Simulation summary

compound & space group & case & functional & remark & result \\
\hline
Ta$_{2}$Ir$_{5}$RuGe$_{4}$ & I4/mmm, No. 139 & - & GGA-PBEsol & - & density of states within about 0.4 eV of the Fermi energy 0.439 states/eV per atom \\
Ag$_{2}$AuGaF$_{6}$ & C2/m, No. 12 & - & PET-MAD-S 1.6 (machine-learned potential) & - & bulk modulus B$_{0}$ 57 GPa \\
MgSc2Fe & P4/mmm & -2% biaxial strain in the (001) plane & r²SCAN & doubtful & density of states within about 0.2 eV of the Fermi energy 0.360 states/eV per atom; average Fermi velocity 3.653 10⁵ m/s \\
TeOBr4 & I4/m & - & r2SCAN+rVV10 & doubtful & m$_{e}$* 0.45 m_e \\
CuAgCdGeSe$_{2}$Te$_{2}$ & P1, No. 1 & [010] axis strained uniaxially by +2% & r2SCAN0 & - & calculated E$_{g}$^dir 1.405 eV \\
Sc2Pt8P & P4/mmm & at 1.5 GPa & r²SCAN & - & density of states within about 0.4 eV of the Fermi energy 0.367 states/eV per atom \\
Cu$_{3}$Pd$_{3}$In$_{2}$SnSb & Pm, No. 6 & +0.5% isotropic strain within the (001) plane & r²SCAN & - & V/N 18 Å3/atom \\
Mn$_{2}$CoSi$_{3}$ & Cmmm, No. 65 & - & r²SCAN & - & V/N 13 Å3/atom \\